formula & space group & case & functional & remark & result \\
\hline
amorphous Ga-Zn oxide (Ga:Zn = 5:1) & - & O atom (bonded to 2 Ga and 1 Zn at 1.78 to 2.32 Å), defect-free, quenched sample 5 & HSE06 on r²SCAN geometries & such values missed their lab check; a learned potential made the glass & ¹⁷O quadrupolar coupling constant C_Q 5.53 MHz \\
a Si dangling bond (backed by two C and one N) with added O near the interface of nitrided SiO2 on 4H-SiC(11-20) & - & 0.7 Å into the 4H-SiC from interface 2 & TASK & one site in one model; shallow levels aren't counted; a lower structure may be missing & thermodynamically stable charge state with E$_{F}$ at the 4H-SiC valence band maximum 0.00 e; q at E$_{F}$ = E$_{CBM}$ (4H-SiC) -1 e \\
diamond-cubic germanium & Fd$\bar{3}$m & Sn-vacancy complex (Vac$_{Ge}$–Sn$_{Ge}$), lowest-energy configuration for each charge state & HSE06 & - & E$_{f}$(strained) − E$_{f}$(unstrained) for q = -2 at E$_{F}$ = E$_{VBM}$, hydrostatic ΔV/V$_{0}$ = -1.5% -108 meV; E$_{f}$(strained) − E$_{f}$(unstrained) for q = -2 at E$_{F}$ = E$_{VBM}$, hydrostatic ΔV/V$_{0}$ = +1.5% 94 meV; formation energy shift for q = -2 at E$_{F}$ = E$_{V}$ under -2% in-plane biaxial strain on (001), energetically preferred orientation -438 meV; formation energy shift for q = -2 at E$_{F}$ = E$_{V}$ under +2% in-plane biaxial strain on (001), energetically preferred orientation -234 meV; strain-induced shift in formation energy for the lowest-energy defect orientation, uniaxial stress along [110], -1% strain, q = -2, E$_{F}$ = E$_{VBM}$ -265 meV; strain-induced shift in formation energy for the lowest-energy defect orientation, uniaxial stress along [110], +1% strain, q = -2, E$_{F}$ = E$_{VBM}$ -122 meV \\
4H-SiC(0001):OH (1 OH per top Si) & - & band of the Si-O stretch of OH bonded to Si (the higher in wavenumber of 2 such; one mode per cell), cell area 1.0 nm² & PBEsol & an idealized termination & average length of the bonds undergoing the stretching vibration 1.665 Å \\
the reaction Si2Cl6* → 2 SiCl3* on Ni/Si-terminated NiSi(111) precovered with 1.9 Me-amd per nm² & - & 1.54 nm² cell, Me-amd: N,N'-dimethylacetamidinate & RPBE//rev-vdW-DF2 & the search may have missed a lower arrangement of the layer; only an estimate, as no saddle converged & transition-state energy referenced to the vapour-phase reactant 1.85 eV \\
amorphous 1:3:2 indium-gallium-zinc oxide & - & O atom (bonded to 1 Ga and 2 Zn at 1.82 to 1.99 Å) (the lower in coupling of 2 such), quenched sample no. 6, free of defects & r2SCAN & such values missed their lab check; a learned potential made the glass & ¹⁷O quadrupolar coupling constant C_Q 4.15 MHz; quadrupolar asymmetry parameter η$_{Q}$ 0.83 \\
the fourth transition state in the aqueous cleavage of the Si-O bond of Si(OH)3-OSi(CH3)3 (a cluster model of a silylated oxide or low-k film) by H3PO4 & - & 3 further explicit waters, etchant at 1 mol/L, associative path; at this point: H transfer & ωB97M-V/SMD//B3LYP-D4 & - & Si–O(leaving group) Wiberg bond index 0.42; IAO charge on the central Si atom 1.89 e; IAO charge on the leaving O -0.83 e \\
m-zirconium oxide & - & substitutional S impurity at the O site, charge -1, spin 1/2, on the O site with 3 Zr at a mean 2.09 Å, about C1 symmetry, nucleus: O with 4 Zr at 2.15 to 2.28 Å, 2.15 Å from the atom with the most spin & r²SCAN on HSE06 geometries & in a test radical the isotropic part was over 25% off the all-electron value & ¹⁷O A$_{iso}$ -2.30 MHz; ¹⁷O anisotropic hfi parameter (A∥ − a)/2 -5.40 MHz \\
diamond cubic elemental silicon & Fd$\bar{3}$m & Si-Bi pair (Si$_{i}$–Bi$_{Si}$), overall spin moment 0 μB when the defect charge is +1, 1 μB when it is 0, metastable arrangement when it is +1 & HSE06 & it has rearranged away from the named sites & offset ΔQ of the potential energy curve minima for charge states +1 and 0 1.46 amu^½ Å; maximum atomic displacement between charge states +1 and 0 0.08 Å \\
unsupported 6-cation-layer HfO$_{2}$ (001) slab cleaved from the tetragonal P42/nmc phase & - & indices based on a 3.6 × 3.6 × 5.2 Å unit cell, +3% in-plane biaxial strain, no adsorbates & r²SCAN+rVV10 & this method missed its lab check; it may have no barrier to the lower form; only metastable & interlayer relaxation between cation layers 1 and 2 relative to the bulk (numbered from the surface, averaged over both faces) 7.5 %; interlayer relaxation between cation layers 2 and 3 relative to the bulk (numbered from the surface, averaged over both faces) -0.5 %; interlayer relaxation between cation layers 3 and 4 relative to the bulk (numbered from the surface, averaged over both faces) 1.4 % \\
amorphous indium gallium oxide with an atomic In:Ga ratio of 1:5 & - & O atom (neighbours Ga at 1.98 Å (which has 6 O), In at 2.11 Å (5 O), In at 2.12 Å (5 O)), pristine, quenched model 7, 1 eV broadening, energies calibrated against the measured ZnO peak & r²SCAN with a full core hole & not checked against measurements; a learned potential made the glass & O K-edge σ$_{abs}$ at peak 1 of 4 0.76 Mb; O K-edge absorption cross section at the 2nd of 4 peaks 0.88 Mb; absolute height of the 3rd of 4 oxygen K-edge absorption peaks 0.70 Mb; oxygen K-edge X-ray absorption cross section at peak 4 of 4 0.34 Mb \\
C on Si's site with added H near the interface of pseudomorphic Si0.75Ge0.25 on Si(001) & - & at a depth of 3.4 Å in the Si from interface 1 & r2SCAN & one site in one model; shallow levels aren't counted & equilibrium charge state with E$_{F}$ = E$_{VBM}$ of Si$_{0.75}$Ge$_{0.25}$ 0.00 e; q (E$_{F}$ at Si$_{0.75}$Ge$_{0.25}$ CBM) -1 e \\
amorphous 2:1:2 indium-gallium-zinc oxide & - & O atom (bonded to 1 In and 3 Zn; 2.91 Å from the defect) at interstitial H (charge -1; as H on metal; nearest metals Zn at 1.7 Å, Zn at 1.7 Å, In at 3.2 Å, In at 3.2 Å and Zn at 3.5 Å) & LAK on r²SCAN geometries & such values missed their lab check; a learned potential made the glass; usually not the lowest form at this charge & ¹⁷O quadrupolar coupling constant C_Q -2.69 MHz \\
protolytic cleavage of a ligand from TaBr₅ by (CH₃)₂NNH₂ yielding Ta(CH₃N(CH₃)NH)Br₄ and HBr in the gas phase & - & - & ωB97X-D3(BJ) & - & Ta-N bond length in the first product (bond formed by the reaction) 1.92 Å; Ta–N Mayer bond order in the first product (new bond) 1.71; q_Ta (Hirshfeld, product 1) 0.53 e; length of the newly formed H–Br bond in the second product 1.42 Å; Mayer bond order of the new H-Br bond in the second product 0.99 \\
crystalline InGaZnO$_{4}$ (R3m) at a substitutional Pb doping level of 3.1×10²¹/cm³ (In-site fraction 25%) & - & crystal with separate Ga and Zn layers, neutral dopants in a periodic supercell, undoped r2SCAN lattice parameters, without SOC & LAK on r²SCAN geometries & not checked against measurements; its carriers are neither clearly free nor bound & total magnetic moment per dopant 0.64 Bohr magnetons; on-site magnetic moment of lead 0.23 Bohr magnetons; magnetic moment on the nearest neighbors of Pb 0.43 Bohr magnetons \\
amorphous InGaZnO4 (cooled at 270 K/ps) & - & O atom (bonded to 3 In and 1 Ga; 2.65 Å from the defect) at an O vacancy with one H 3.0 Å away (charge -1; as H on metal; the missing O was bonded to 1 In, 1 Ga and 1 Zn; the metals nearest to the vacant site are Zn at 1.6 Å, In at 2.0 Å, Ga at 2.5 Å, Zn at 3.1 Å and Zn at 3.5 Å) & r2SCAN & not checked against measurements; a learned potential made the glass; it may ionize in a larger cell; metals trap two of the electrons, and in HSE06 such forms are almost never as stable as charge +1; includes a lasting rearrangement of the glass; without the cell's charged background, about 0.2 eV higher per unit of positive charge; with the core hole its sign may differ & O 1s binding energy shift without final-state effects, relative to the O average in the defect-free film 0.54 eV; initial-state O 1s core-level binding energy shift relative to the same atom in the defect-free structure 0.22 eV \\
(0001) face of wurtzite-structure ZnO after hydroxylation, carrying 5.6 OH bridges per nm² & - & surface Zn atom (bonded to 3 O, and to I of the adsorbate; 1.2 Å below the adsorbate-free surface's top heavy atom; one of 2 alike) beside reacted SiH2I2 (split into SiH2 (on O) and 2 × I (on Zn)), surface concentration Γ = 0.92 nm⁻² & r²SCAN+rVV10 & the slab has an unscreened polarization field; other products may be lower & minimum bond distance r$_{min}$(Zn–O) 1.94 Å; maximum Zn–O bond length 2.00 Å; Zn–I bond length to the adsorbate 2.62 Å \\
(110) face of bare molybdenum & - & ordered monolayer of the thiol C7H8S (R-SH → RS* + ½ H2, R = benzyl), surface density 3.58 molecules per nm², 1 in each cell & rev-vdW-DF2 & this kind of calculation missed its lab check & monolayer height, measured from the uncoated surface's highest atom to the molecules' highest atom with H omitted 6.1 Å \\
amorphous gallium zinc oxide with an atomic Ga:Zn ratio of 1:1 & - & O atom (bonded to 1 Ga and 3 Zn at 1.84 to 2.13 Å), quenched sample no. 6, free of defects & r2SCAN & such values missed their lab check; a learned potential made the glass & ¹⁷O quadrupolar coupling constant C_Q -3.09 MHz; quadrupolar asymmetry parameter η$_{Q}$ 0.78 \\
coherent Si$_{0.5}$Ge$_{0.5}$/Si(001) heterostructure with Si$_{0.5}$Ge$_{0.5}$ strained to the substrate & - & Ge atom (bonded to 2 Si at 2.39 to 2.62 Å and 2 Ge at 2.45 to 2.51 Å; 3.5 Å from the defect's centre; 2.4 Å into the Si0.5Ge0.5 from the interface) at a Ge vacancy (charge -2; 4.9 Å into the Si0.5Ge0.5 from the interface) in a stack & r²SCAN ΔSCF on HSE06 geometries & atoms' shifts narrowly missed their lab check; one small model of the interface & Ge 2p core-level shift relative to the same atom in the defect-free structure -0.81 eV \\
otherwise pristine mixed-dimer GaP(001)(2×4) & - & reaction C2H5* + H* → C2H6(g) (recombinative desorption) at the two atoms of one dimer (Ga-C2H5 and P-H), 2.36 nm² supercell & RPBE//r²SCAN+rVV10 & r2SCAN+rVV10 missed its lab check on barriers; a higher saddle may lie on the way; the surface rearranged as it relaxed & energy barrier 1.56 eV; activation barrier for the reverse reaction, starting from the adsorbed products 1.75 eV \\
gaseous Ni(dmae)2⁺ & - & doublet, cation of: bis(2-dimethylaminoethoxo)nickel & ωB97X-D3(BJ) & - & distance from the nickel centre to a ligand oxygen atom 1.746 Å; distance from the nickel centre to a ligand nitrogen atom 1.940 Å; ∠N–Ni–N 179 deg; smallest N–Ni–O bond angle 89 deg; maximum N-Ni-O angle 91 deg; ∠O–Ni–O 173 deg \\
amorphous In-Ga-Zn oxide (In:Ga:Zn = 2:1:3) & - & O atom (bonded to 2 In and 2 Zn; 3.61 Å from the defect) at interstitial H (charge -1; as a hydroxyl; nearest metals Zn at 2.3 Å, In at 2.5 Å, Zn at 2.6 Å, In at 2.8 Å and In at 2.8 Å) & r2SCAN & such values missed their lab check; a learned potential made the glass; it may ionize in a larger cell; metals trap two of the electrons, and in HSE06 such forms are almost never as stable as charge +1 & ¹⁷O quadrupolar coupling constant C_Q 2.46 MHz; quadrupolar asymmetry parameter η$_{Q}$ 0.73 \\
Sb in place of one Si atom 0.4 Å below the Sc-terminated ScSi(010) surface & - & axes c < a < b, Sb relaxes off the site & BEEF-vdW on rescaled rev-vdW-DF2 geometries & the same calculation in rev-vdW-DF2 missed its lab check on pure metals; run without spin, though it may be magnetic; reference state: run without spin, though it may be magnetic & segregation energy relative to the equivalent site 5.4 Å below the surface (negative if this site is favored) -0.92 eV \\
clean (111) surface of rhodium & - & band of the umbrella of CH3 bonded to Al and Rh (one mode per cell) at the reacting site before the step Cl* + AlMe2* → AlMe2Cl (earlier: AlMe2Cl monomer dissociates at its bond to Cl), cell area 1.0 nm² & r²SCAN+rVV10 & not checked against measurements & infrared intensity I$_{⊥}$ (per cell, field perpendicular to the surface plane) 0.2 km/mol \\
NH$_{2}$/NH-terminated β-Si$_{3}$N$_{4}$(0001) with 6.0 NH$_{2}$ nm⁻² and 6.0 NH nm⁻² & - & O atom (in a molecule with no bond to the surface; bonded to C; accepting an H bond from N) of intact adsorbed tBuCOOH, surface concentration Γ = 0.67 nm⁻² & r²SCAN+rVV10 & - & d_O-C 1.22 Å; length of the hydrogen bond accepted from nitrogen, measured between H and the acceptor 2.14 Å; height above the topmost non-hydrogen atom of the adsorbate-free surface 2.3 Å \\
theta-aluminium oxide & C2/m & Ga-F pair (Ga$_{Al}$–F$_{O}$), charge 0, spin 1/2, on the Al site with 4 O at a mean 1.77 Å and the O site with 3 Al at a mean 1.83 Å, about Cs symmetry, nucleus: O with 3 Al at 1.76 to 1.88 Å, 3.19 Å from the atom with the most spin, mean of 2 alike & r²SCAN on HSE06 geometries & this charge is never the stable one; in a test radical the isotropic part was over 25% off the all-electron value & ¹⁷O A$_{iso}$ -22.3 MHz; ¹⁷O anisotropic hfi parameter (A∥ − a)/2 -2.40 MHz \\
cubic yttrium(III) oxide & Ia$\bar{3}$ & Zr-Al pair (Zr$_{Y}$–Al$_{Y}$), charge 0, spin 1/2, on the Y site with 6 O at a mean 2.28 Å and the Y site with 6 O at a mean 2.28 Å, about C1 symmetry, nucleus: O with 4 Y at 2.23 to 2.29 Å, 2.27 Å from the atom with the most spin & r²SCAN on HSE06 geometries & in a test radical the isotropic part was over 25% off the all-electron value & ¹⁷O A$_{iso}$ -16.9 MHz; ¹⁷O anisotropic hfi parameter (A∥ − a)/2 -3.89 MHz \\
amorphous indium zinc oxide with an atomic In:Zn ratio of 1:3 & - & O atom (bonded to 1 In and 3 Zn at 1.93 to 2.18 Å), quenched sample no. 7, free of defects & HSE06 on r²SCAN geometries & such values missed their lab check; a learned potential made the glass & ¹⁷O quadrupolar coupling constant C_Q -1.48 MHz \\
amorphous In-Ga-Zn oxide (In:Ga:Zn = 1:1:2) & - & Zn atom (neighbours O at 1.90, 2.01 and 2.07 Å; H at 1.68 Å; nearest metal Zn at 2.63 Å; 1.68 Å from the defect) at interstitial H (charge -1; as H on metal; nearest metals Zn at 1.7 Å, Zn at 1.8 Å, Zn at 2.8 Å, Zn at 3.0 Å and In at 3.0 Å) & r2SCAN & such values missed their lab check; a learned potential made the glass; usually not the lowest form at this charge; the sign means little, as η is near 1 & QCC C_Q for Zn-67 24.6 MHz; quadrupolar asymmetry parameter η$_{Q}$ 0.98 \\
amorphous Ga$_{2}$O$_{3}$ & - & O atom (bonded to 3 Ga; 2.64 Å from the defect) at an O vacancy (charge 0; the missing O was bonded to 3 Ga; nearest metals Ga at 1.5 Å, Ga at 1.6 Å, Ga at 2.1 Å, Ga at 3.2 Å and Ga at 3.4 Å) & r2SCAN & not checked against measurements; a learned potential made the glass; with the core hole its sign may differ & O 1s binding energy shift without final-state effects, relative to the O average in the defect-free film 0.62 eV; initial-state O 1s core-level binding energy shift relative to the same atom in the defect-free structure 0.55 eV \\
OH-terminated α-cristobalite SiO$_{2}$(101) with 4.9 single Si-OH groups per nm² & - & band of the antisymmetric deformation of CH3 bonded to N (2 modes per cell) at the reacting site after the step O-HfCl3* + MeNH2 → O-HfCl2(NHMe)* + HCl (earlier: HfCl4 binds at O-H and loses Cl as HCl), cell area 1.6 nm² & r²SCAN+rVV10 & such values missed their lab check in r2SCAN+rVV10; the product may have lower forms & ω$_{harm}$ (intensity-weighted mean) 1496 cm^-1; harmonic wavenumber with deuterium substituted for hydrogen 1075 cm^-1 \\